NiAl4 (C2/c) by r²SCAN => resistivity times mean free path along worst axis 23.1 ×10⁻¹⁶ Ω m²
Co₂FeZr (R3̄m) by r²SCAN => resistivity times mean free path along worst axis 17.2 ×10⁻¹⁶ Ω m², spin polarisation of current 36 %
Cu₅Pt₅Sr₂ (Pmmm) by r²SCAN => resistivity times mean free path along worst axis 20.2 ×10⁻¹⁶ Ω m²
Al₃Ge₂La₃Pt (P6̄2m) by r²SCAN => resistivity times mean free path along worst axis 25.5 ×10⁻¹⁶ Ω m²